r²SCAN run on Sm4N2S3 (space group C2/m) finished: stiffness coefficient c46 = -9.1 GPa
r²SCAN run on BaPdZnGa (space group R3m) finished: stiffness coefficient c11 = 114 GPa, stiffness coefficient c12 = 53.9 GPa, stiffness coefficient c13 = 22.3 GPa, stiffness coefficient c33 = 81.2 GPa, stiffness coefficient c44 = 9.2 GPa, stiffness coefficient c14 = -2.0 GPa
r²SCAN run on Zr6RuRh (space group I4/mmm) finished: stiffness coefficient c11 = 186 GPa, stiffness coefficient c12 = 110 GPa, stiffness coefficient c13 = 88.3 GPa, stiffness coefficient c33 = 161 GPa, stiffness coefficient c44 = 60.2 GPa, stiffness coefficient c66 = 49.0 GPa
r²SCAN run on Mg6PdPt (space group R-3m) finished: stiffness coefficient c11 = 138 GPa, stiffness coefficient c12 = 51.8 GPa, stiffness coefficient c13 = 34.6 GPa, stiffness coefficient c33 = 154 GPa, stiffness coefficient c44 = 25.8 GPa, stiffness coefficient c14 = -24.2 GPa
r²SCAN+U run on Cu2NiF6 (space group C2/m) finished: stiffness coefficient c44 = 56.9 GPa, stiffness coefficient c55 = 46.5 GPa, stiffness coefficient c66 = 20.5 GPa, stiffness coefficient c15 = 3.4 GPa, stiffness coefficient c25 = 1.0 GPa, stiffness coefficient c35 = 15.0 GPa
r²SCAN run on Ca2CuIrO6 (space group C2/m) finished: stiffness coefficient c44 = 70.3 GPa, stiffness coefficient c55 = 14.1 GPa, stiffness coefficient c66 = 20.0 GPa, stiffness coefficient c15 = -27.5 GPa, stiffness coefficient c25 = -7.9 GPa, stiffness coefficient c35 = -26.9 GPa
r²SCAN run on Ca6PS4 (space group Cmcm) finished: stiffness coefficient c44 = 27.1 GPa, stiffness coefficient c55 = 34.5 GPa, stiffness coefficient c66 = 46.3 GPa
r²SCAN run on Zr2NiGe (space group P21/m) finished: stiffness coefficient c11 = 260 GPa, stiffness coefficient c12 = 90.7 GPa, stiffness coefficient c13 = 80.7 GPa, stiffness coefficient c22 = 216 GPa, stiffness coefficient c23 = 134 GPa, stiffness coefficient c33 = 183 GPa
r²SCAN run on Ta6W5Mn (space group Immm) finished: stiffness coefficient c44 = 79.2 GPa, stiffness coefficient c55 = 96.6 GPa, stiffness coefficient c66 = 88.6 GPa
r²SCAN run on MnGaCr4S8 (space group F-43m) finished: stiffness coefficient c11 = 125 GPa, stiffness coefficient c12 = 64.5 GPa, stiffness coefficient c44 = 46.8 GPa
r²SCAN+rVV10 run on C6H16N2O10Te2V2 (space group P-1) finished: stiffness coefficient c24 = -7.7 GPa, stiffness coefficient c25 = 2.3 GPa, stiffness coefficient c26 = 7.2 GPa, stiffness coefficient c34 = -2.1 GPa, stiffness coefficient c35 = -4.7 GPa, stiffness coefficient c36 = 2.2 GPa
r²SCAN+U run on Zn2V3O8 (space group C2/m) finished: stiffness coefficient c46 = -21.1 GPa
r²SCAN run on BaAu4In (space group C2/m) finished: stiffness coefficient c11 = 107 GPa, stiffness coefficient c12 = 55.5 GPa, stiffness coefficient c13 = 66.6 GPa, stiffness coefficient c22 = 92.6 GPa, stiffness coefficient c23 = 65.1 GPa, stiffness coefficient c33 = 91.0 GPa
r²SCAN+rVV10 run on NaClO4·2H2O (space group P-1) finished: stiffness coefficient c11 = 24.8 GPa, stiffness coefficient c12 = 17.1 GPa, stiffness coefficient c13 = 14.0 GPa, stiffness coefficient c22 = 33.0 GPa, stiffness coefficient c23 = 19.8 GPa, stiffness coefficient c33 = 27.5 GPa
r²SCAN run on Ta6MnGa2 (space group P-62m) finished: stiffness coefficient c11 = 320 GPa, stiffness coefficient c12 = 120 GPa, stiffness coefficient c13 = 182 GPa, stiffness coefficient c33 = 268 GPa, stiffness coefficient c44 = 120 GPa
r²SCAN run on K2CuP2O7 (space group P-421m) finished: stiffness coefficient c11 = 136 GPa, stiffness coefficient c12 = 48.9 GPa, stiffness coefficient c13 = 25.0 GPa, stiffness coefficient c33 = 59.0 GPa, stiffness coefficient c44 = 20.3 GPa, stiffness coefficient c66 = 46.2 GPa
r²SCAN run on LaFeGe2 (space group P-1) finished: stiffness coefficient c11 = 141 GPa, stiffness coefficient c12 = 57.6 GPa, stiffness coefficient c13 = 54.0 GPa, stiffness coefficient c22 = 141 GPa, stiffness coefficient c23 = 62.5 GPa, stiffness coefficient c33 = 135 GPa
r²SCAN+rVV10 run on Sr2Hf3S8 (space group C2/m) finished: stiffness coefficient c46 = 4.0 GPa
r²SCAN run on Sr3SbBO3 (space group P63/mmc) finished: stiffness coefficient c11 = 129 GPa, stiffness coefficient c12 = 37.4 GPa, stiffness coefficient c13 = 27.9 GPa, stiffness coefficient c33 = 85.5 GPa, stiffness coefficient c44 = 33.5 GPa
r²SCAN run on Ti4AuC2P (space group P-6m2) finished: stiffness coefficient c11 = 290 GPa, stiffness coefficient c12 = 112 GPa, stiffness coefficient c13 = 127 GPa, stiffness coefficient c33 = 308 GPa, stiffness coefficient c44 = 73.6 GPa
r²SCAN+U run on Mg9V10O24 (space group P-1) finished: stiffness coefficient c45 = -0.5 GPa, stiffness coefficient c46 = -0.8 GPa, stiffness coefficient c56 = 13.1 GPa
r²SCAN run on LaRuRhSi2 (space group I-4m2) finished: stiffness coefficient c11 = 275 GPa, stiffness coefficient c12 = 115 GPa, stiffness coefficient c13 = 76.9 GPa, stiffness coefficient c33 = 157 GPa, stiffness coefficient c44 = 92.6 GPa, stiffness coefficient c66 = 125 GPa
r²SCAN run on CaLaNiCu (space group Amm2) finished: stiffness coefficient c11 = 79.1 GPa, stiffness coefficient c12 = 39.8 GPa, stiffness coefficient c13 = 38.3 GPa, stiffness coefficient c22 = 71.1 GPa, stiffness coefficient c23 = 33.9 GPa, stiffness coefficient c33 = 54.5 GPa
r²SCAN run on BaCo2Sn8 (space group Cccm) finished: stiffness coefficient c44 = 21.8 GPa, stiffness coefficient c55 = 32.3 GPa, stiffness coefficient c66 = 26.4 GPa
r²SCAN run on BaRuOF4 (space group Pbcm) finished: stiffness coefficient c44 = 36.1 GPa, stiffness coefficient c55 = 27.3 GPa, stiffness coefficient c66 = 24.0 GPa
r²SCAN+rVV10 run on ordered MgTe0.5S0.5 (space group I-42d) finished: stiffness coefficient c11 = 60.8 GPa, stiffness coefficient c12 = 42.5 GPa, stiffness coefficient c13 = 42.6 GPa, stiffness coefficient c33 = 60.5 GPa, stiffness coefficient c44 = 25.0 GPa, stiffness coefficient c66 = 23.7 GPa
r²SCAN+rVV10 run on C14H10N2NiO4S4 (space group P-1) finished: stiffness coefficient c45 = 16.6 GPa, stiffness coefficient c46 = -3.5 GPa, stiffness coefficient c56 = -12.8 GPa
r²SCAN run on Ru5Ir3 (space group Pmm2) finished: stiffness coefficient c11 = 637 GPa, stiffness coefficient c12 = 205 GPa, stiffness coefficient c13 = 206 GPa, stiffness coefficient c22 = 702 GPa, stiffness coefficient c23 = 207 GPa, stiffness coefficient c33 = 630 GPa
r²SCAN run on LaMg4Si2 (space group P42/mnm) finished: stiffness coefficient c11 = 109 GPa, stiffness coefficient c12 = 27.5 GPa, stiffness coefficient c13 = 35.1 GPa, stiffness coefficient c33 = 127 GPa, stiffness coefficient c44 = 47.4 GPa, stiffness coefficient c66 = 43.6 GPa
r²SCAN run on ZrCoSi (space group P4/nmm) finished: stiffness coefficient c11 = 244 GPa, stiffness coefficient c12 = 113 GPa, stiffness coefficient c13 = 84.8 GPa, stiffness coefficient c33 = 292 GPa, stiffness coefficient c44 = 108 GPa, stiffness coefficient c66 = 169 GPa
r²SCAN run on Ni5AlSb (space group P4/mmm) finished: stiffness coefficient c11 = 216 GPa, stiffness coefficient c12 = 122 GPa, stiffness coefficient c13 = 156 GPa, stiffness coefficient c33 = 235 GPa, stiffness coefficient c44 = 104 GPa, stiffness coefficient c66 = 97.5 GPa
r²SCAN run on Ba2CuO2Se (space group P4/mmm) finished: stiffness coefficient c11 = 137 GPa, stiffness coefficient c12 = 63.3 GPa, stiffness coefficient c13 = 33.6 GPa, stiffness coefficient c33 = 102 GPa, stiffness coefficient c44 = 33.0 GPa, stiffness coefficient c66 = 57.4 GPa